Compound; System; Method; Remark; Energy shift of the bands in cation layer 1 upon defect formation (EF set to zero) [eV]; Energy shift of the bands in cation layer 2 upon defect formation (EF set to zero) [eV]; Energy shift of the bands in cation layer 3 upon defect formation (EF set to zero) [eV]; Energy shift of the bands in cation layer 4 upon defect formation (EF set to zero) [eV]; Energy shift of the bands in cation layer 5 upon defect formation (EF set to zero) [eV]; Energy shift of the bands in cation layer 6 upon defect formation (EF set to zero) [eV]
shorted metal-insulator-metal capacitor with WSi₂(110) electrodes and a wurtzite AlN(0001) dielectric; 8 cation planes thick, tetragonal WSi2 strained to fit the film, abrupt single-domain model, polarized from bottom to top, with one N vacancy in the outermost layer at the top interface, one per 75 Å², neutral cell, planes counted from the interface that the polarization points away from; r²SCAN+rVV10; "not checked against measurements; an electrode reconstructed"; 0.02; 0.01; 0.00; -0.02; -0.03; -0.05
a shorted capacitor of polar (Pca21) Hf0.5Zr0.5O2 (001) between Nb(110) electrodes; 8 cation planes thick, ordered alloy, bcc Nb strained to fit the film, abrupt single-domain model, polarization counted from cubic fluorite, polarized from bottom to top, with one O moved from the film's outermost layer into the electrode at the bottom interface, one per 79 Å², neutral cell, planes counted from the interface that the polarization points away from; r²SCAN+rVV10; not checked against measurements; 0.12; -0.02; -0.05; -0.04; -0.03; -0.02
shorted metal-ferroelectric-metal structure of Pca2_1 Hf₀.₅Zr₀.₅O₂(001) with Nb-terminated NbN(111) as top and bottom electrodes; 8 cation planes thick, ordered alloy, rock-salt NbN strained to fit the film, abrupt single-domain model, polarization counted from cubic fluorite, polarized from bottom to top, with one O moved from the film's outermost layer into the electrode at the top interface, one per 79 Å², neutral cell, planes counted from the interface that the polarization points away from; r²SCAN+rVV10; "not checked against measurements; an electrode reconstructed"; 0.03; 0.07; 0.11; 0.15; 0.20; 0.26
a shorted capacitor of wurtzite Al0.67Sc0.33N (0001) between Ti-ended TiN(111) electrodes; 8 cation planes thick, ordered alloy with zigzag chains of the rarer cation, rock-salt TiN strained to fit the film, abrupt single-domain model, polarized from bottom to top, with one added N atom in the bottom electrode, one per 55 Å², neutral cell, planes counted from the interface that the polarization points away from; r²SCAN+rVV10; "not checked against measurements; the electrode is strained by up to 5.6%; an electrode reconstructed; the added atom left the layer that it was put in"; -0.01; 0.00; 0.00; 0.01; 0.01; 0.00
a shorted capacitor of polar (Pca21) HfO2 (001) between O-ended IrO2(100) electrodes; 8 cation planes thick, rutile IrO2 strained to fit the film, abrupt single-domain model, polarization counted from cubic fluorite, polarized from bottom to top, with one O moved from the film's outermost layer into the electrode at the bottom interface, one per 79 Å², neutral cell, planes counted from the interface that the polarization points away from; r²SCAN+rVV10; "not checked against measurements; the electrode is strained by up to 5.1%; the film became distorted at an interface"; -0.17; -0.29; -0.22; -0.15; -0.12; -0.08
zero-bias junction of w-Al₀.₆₇Sc₀.₃₃N(0001) with Rh-terminated RhAl(001) on both sides; 8 cation planes thick, ordered alloy with zigzag chains of the rarer cation, CsCl-type RhAl strained to fit the film, abrupt single-domain model, polarized from bottom to top, with one N moved from the film's outermost layer into the electrode at the bottom interface, one per 83 Å², neutral cell, planes counted from the interface that the polarization points away from; r²SCAN+rVV10; "not checked against measurements; the electrode is strained by up to 5.3%"; -0.29; -0.10; -0.06; -0.06; -0.07; -0.06